DFT results

Crystal & Symmetry & Theory & Remark & Pugh's ductility index (B/G) & Longitudinal elastic wave velocity (vl) [km/s] & vt [km/s] & Debye-averaged speed of sound [km/s] & Debye temperature [K] & Minimum lattice contribution to the thermal conductivity [W/m-K] \\
\hline
strontium sulfoapatite (Sr10P6O24S) & - & r2SCAN meta-GGA & - & 1.90 & 5.71 & 3.18 & 3.54 & 430 & 1.1 \\
Sn2NiLa5 & Pbam & r2SCAN meta-GGA & metallic, and in good metals electrons carry most of the heat & 2.16 & 3.50 & 1.87 & 2.09 & 196 & 0.40 \\
CuMnZr2 & P4/mmm & r2SCAN meta-GGA & metallic, and in good metals electrons carry most of the heat & 2.85 & 4.64 & 2.27 & 2.55 & 289 & 0.74 \\
Nb15Mo & Cmmm & r2SCAN meta-GGA & metallic, and in good metals electrons carry most of the heat & 8.22 & 4.90 & 1.58 & 1.80 & 206 & 0.66 \\